DFT results

N2 adsorbed on Ru(0001) precovered with 1.3 dmbd per nm², 1.59 nm² cell, dmbd: 2,3-dimethylbutadiene
functional: r2SCAN+rVV10//rev-vdW-DF2
remark: the same calculation in rev-vdW-DF2 missed its lab check on clean surfaces; the clean surface's cell may differ in width
adsorption energy difference from the bare surface (positive if weaker): -0.05 eV

SiH3SiH2 adsorbed on Si-terminated TaSi2(10-12) precovered with 11.8 Si per nm², 1.53 nm² cell
functional: rev-vdW-DF2
remark: this method missed its lab check on clean surfaces; the clean surface was searched harder than the layer
adsorption energy difference from the bare surface (positive if weaker): 0.44 eV